Computed values

PBEsol predicts that a neutral As vacancy (site 1 of 3) in Ta2Nb4As3P3 (space group Imm2) (48-atom cell, from the pure elements) has a ΔE_f of 4.12 eV.

r²SCAN+SOC gives a neutral vacancy on the Zr sublattice (next to 4 Au, 4 In and 4 Zr) in Zr3Au2In (space group P4/mmm, #123) (pure-element reservoirs, 24-atom supercell) (remark: doubtful: it includes the strain energy of another functional's geometry) a ΔE_f of 1.98 eV.